Computed values

| compound | case | method | remark | difference in gas-referenced transition-state energy between the covered and clean surfaces (covered − clean) [eV] |
|---|---|---|---|---|
| H2(ads) → 2 H(ads) on the Mo(321) surface with a preadsorbed PhEt coverage of 1.8 nm⁻² | 1.67 nm² cell, PhEt: ethylbenzene | optB88-vdW//rev-vdW-DF2 | the same calculation in rev-vdW-DF2 missed its lab check on clean surfaces' barriers; the clean surface's cell may differ in width | 0.10 |
| the reaction Ru(dmbd)(CO)3* → Ru(CH3C(CH2)C(CH2)CH2)(CO)3* + H* on Ru(10-15) precovered with 5.9 O per nm² | 1.69 nm² cell, dmbd: 2,3-dimethylbutadiene | rev-vdW-DF2 | this method missed its lab check on clean surfaces' barriers; the barrier may be too high, as the path starts above the reactants' lowest state; the layer rearranges into a higher form than its reference, and a lower one may exist; the search may have missed a lower arrangement of the layer; the clean surface was searched harder than the layer; it binds differently on the clean surface | 2.34 |
| CH3CH(CH3)OH* → CH3CH(CH2)OH* + H* on Rh(111) precovered with 3.0 CH2CHCH2/nm² | lateral cell area: 1.01 nm² | RPBE//rev-vdW-DF2 | it binds differently on the clean surface | 0.72 |
| reaction IrCp(CO)2* → Ir(CO)2* + (Cp)* on Ir(211) precovered with 5.5 H per nm² | lateral cell area: 1.82 nm² | r2SCAN+rVV10//rev-vdW-DF2 | the same calculation in rev-vdW-DF2 missed its lab check on clean surfaces' barriers; the saddle is mainly another motion than the bond's breaking; the clean surface's value is doubtful | 1.48 |
| surface reaction MoI4* → MoI3* + I* on silicon-terminated Mo3Si(110) precovered with 3.7 N(CH3)2/nm² | lateral cell area: 1.35 nm² | rev-vdW-DF2 | this method missed its lab check on clean surfaces' barriers; the barrier may be too high, as the path starts above the reactants' lowest state; the layer rearranges into a higher form than its reference, and a lower one may exist; the search may have missed a lower arrangement of the layer | 3.16 |